Within r2SCAN, a Ga atom (bonded to 4 O; 3.67 Å from the defect) at an O vacancy holding two H (charge 0; as two H on metals; the missing O was bonded to 2 In and 2 Zn; nearest metals In at 2.0 Å, Zn at 2.1 Å, Zn at 2.2 Å, In at 2.9 Å and Ga at 3.1 Å) in amorphous In-Ga-Zn-O (In:Ga:Zn = 1:1:4) (remark: not checked against measurements; a learned potential made the glass; with the core hole its sign may differ) is found to have an initial-state Ga 1s binding-energy shift (relative to its element's mean in the defect-free film) of 0.04 eV and an initial-state Ga 1s binding-energy shift (relative to the same atom without the defect) of -0.14 eV.
Within RPBE, an Ni adatom at a close-packed step edge on Ni(100) is found to have a distance to the nearest Ni atom (at the step's foot) of 2.36 Å, a Bader charge (at the step's foot) of 0.03 e and a magnitude of its Hirshfeld spin moment (at the step's foot) of 0.86 μB.
Within HSE06-D3(BJ)//r²SCAN+rVV10, the etch step (*Ge)(*GeH)2GeH → the surface without it + GeH2(g) (GeH2 leaving, with its neighbour's H) on (110) surface of germanium with every outermost atom terminated by a single hydrogen atom (1.36 nm² surface cell) (remark: r2SCAN+rVV10 missed its lab check on desorption; for the first to leave a perfect terrace) is found to have a reaction energy (to the separated products) of 5.03 eV.
Within PBEsol on HSE06 geometries, F on O's site next to Mg on Hf's site in monoclinic HfO2 in P21/c (charge 0, spin 1/2, on the O site with 3 Hf at a mean 2.08 Å, about C1 symmetry, nucleus: F with 1 Mg at 2.07 Å and 2 Hf at 2.14 to 2.23 Å, part of the defect, 2.72 Å from the atom with the most spin) (remark: this charge is never the stable one) is found to have a net spin on the atom (in its Voronoi cell) of 0.002 electrons.
Within r²SCAN+rVV10, the band of the Hf-O stretch of OH bonded to Hf (mixed with the Hf-O stretch of O bonded to Hf and Ti; Hf-O stretch of OH bonded to Hf and Ti; one mode per cell) at the reacting site after the step Hf-O-H* + TiCl4 → Hf-O-TiCl3* + HCl (earlier: HfCl4 binds at O-H and loses Cl as HCl, then H2O replaces the grafted group's Cl with OH, releasing HCl (three times)) on (101) surface of α-cristobalite SiO2 with 4.9 Q³ silanols/nm² (cell area 1.6 nm²) (remark: not checked against measurements; the product may have lower forms; less sure, as it couples to atoms that were held) is found to have an infrared intensity (per cell, field normal to the surface) of 0.4 km/mol.
Within r²SCAN ΔSCF on r²SCAN+rVV10 geometries, an As atom (bonded to 3 H, and to In of the surface) of intact adsorbed AsH3 on bare InP(110) (coverage 0.68 per nm²) (remark: not checked against measurements) is found to have a core-level As 3d5/2 binding-energy shift (relative to As bonded to 3 H in gaseous AsH3) of -0.77 eV, an initial-state part of the As 3d5/2 shift (relative to As bonded to 3 H in gaseous AsH3) of 1.51 eV and a final-state (screening) part of the As 3d5/2 shift (relative to As bonded to 3 H in gaseous AsH3) of -2.28 eV.
An O atom (bonded to 3 Al of the surface) of the adsorbed product of the step OMe* → O* + CH3* (earlier: OMe is adsorbed alone) on clean Al(111) (coverage 0.91 × 10¹⁴ cm⁻²) was studied in RPBE ΔSCF on r²SCAN+rVV10 geometries (remark: not checked against measurements; the product may have lower forms), where its core-level O 1s binding-energy shift (relative to O bonded to H and C in gaseous MeOH, after adding the adsorbate-free surface's work function) equals -4.25 eV.
the reaction Ir(MeCp)(cod)* → Ir(cod)* + (MeCp)* on Ir(111) precovered with 3.7 NH per nm² (1.61 nm² cell, cod: 1,5-cyclooctadiene) was studied in optB88-vdW//rev-vdW-DF2 (remark: the same calculation in rev-vdW-DF2 missed its lab check on clean surfaces' barriers; the layer has a lower arrangement that the search missed; the barrier may be too high, as the path starts above the reactants' lowest state; the search may have missed a lower arrangement of the layer; the saddle is mainly another motion than the bond's breaking), where its activation barrier from the adsorbed reactant equals 1.51 eV and its energy of the transition state relative to the gas-phase reactant equals 0.24 eV.
Within rev-vdW-DF2, a 6-layer stack of WSe2 in AbA BcB AbA CaC AbA BcB stacking (sites lettered from the bottom, anions in capitals) (remark: not checked against measurements; sensitive to the choice of valence shells) is found to have an interlayer binding energy (per interface) of 22.49 meV/Å².
A S substitutional on O (S_O) in alpha-gallium oxide (1 × 10²⁰ neutral defects per cubic centimeter) was studied in PBEsol (partly with r²SCAN force constants) + T-matrix and Boltzmann transport (remark: the same calculation in r2SCAN missed its lab check), where its lattice thermal conductivity at 300 K (perpendicular to c) equals 13.5 W/(m K) and its lattice thermal conductivity at 300 K (along c) equals 14.1 W/(m K).
Mo on C's site in C in Fd-3m (in its lowest form at each charge) was studied in r2SCAN, where its relaxation volume (charge -1, Fermi level at the valence band top) equals 14.7 Å³, its relaxation volume (charge -1, Fermi level at the conduction band bottom) equals 13.9 Å³, its slope of the formation energy with tensile biaxial strain in the (001) plane (charge -1, Fermi level at the valence band top, minimum over orientations) equals -769 meV/%, its slope of the formation energy with tensile biaxial strain in the (001) plane (charge -1, Fermi level at the valence band top, maximum over orientations) equals -679 meV/%, its slope of the formation energy with tensile strain under uniaxial stress along [110] (charge -1, Fermi level at the valence band top, minimum over orientations) equals -379 meV/% and its slope of the formation energy with tensile strain under uniaxial stress along [110] (charge -1, Fermi level at the valence band top, maximum over orientations) equals -335 meV/%.
Within HSE06-D3(BJ) on r²SCAN+rVV10 geometries, ZrSSe/SnSe2 heterobilayer (top/bottom) in AbC/BaC stacking, upper layer Se-Zr-S bottom to top (stacking listed bottom to top, anions in uppercase, layers strained to a common in-plane lattice constant) (remark: not checked against measurements; sensitive to the layer spacing, which this method didn't relax) is found to have an energy relative to AbC AcB stacking of -16.96 meV per unit cell.
dissociation of adsorbed C2H4 into 2 adsorbed CH2 on the Al/Ru-terminated RuAl(110) surface was studied in harmonic transition-state theory on rev-vdW-DF2 (remark: this method missed its lab check on barriers), where its log10 of the forward rate constant in s⁻¹ (200 °C) equals 1.4, its log10 of the forward rate constant in s⁻¹ (300 °C) equals 3.4, its log10 of the forward rate constant in s⁻¹ (400 °C) equals 4.9, its log10 of the backward rate constant in s⁻¹ (300 °C, per site at unit coverages) equals 4.7 and its log10 of the reaction probability per collision from the gas (300 °C) equals -1.4.
A Zn atom (neighbours O at 1.96, 2.07 and 2.23 Å; H at 1.56 Å; nearest metal Zn at 2.79 Å; 1.56 Å from the defect) at interstitial H (charge -1; as H on metal; nearest metals Zn at 1.6 Å, Ga at 1.9 Å, Ga at 2.7 Å, Zn at 2.7 Å and Zn at 3.6 Å) in amorphous In-Ga-Zn-O (In:Ga:Zn = 1:3:2) was studied in r²SCAN ΔSCF (remark: not checked against measurements; a learned potential made the glass; usually not the lowest form at this charge; without the cell's charged background, about 0.2 eV higher per unit of positive charge), where its core-level Zn 2p binding-energy shift (relative to its element's mean in the defect-free film) equals 0.18 eV.
O on C's site next to Ti on Si's site in 4H-SiC in P63mc (4H polytype, charge +1, spin 1/2, on the hexagonal site of C and the quasi-cubic site of Si, about Cs symmetry, nucleus: Si with 3 C at 1.83 to 1.86 Å and 1 O at 1.92 Å, 3.04 Å from the atom with the most spin) was studied in DD-PBE0 on HSE06 geometries, where its net spin on the atom (in its Voronoi cell) equals 0.008 electrons.
The ligand transfer F* + SiHCl(CH3)2 → H* + SiFCl(CH3)2, which hands H to a top Mg atom (originally bonded to 5 F) on MgF2 surface with (110) orientation (1.58 nm² surface cell) was studied in RPBE//r²SCAN+rVV10 (remark: not checked against measurements), where its adsorption energy before reaction (negative if bound) equals -0.12 eV and its reaction energy (from the separated reactants to the adsorbed products, before desorption) equals 1.68 eV.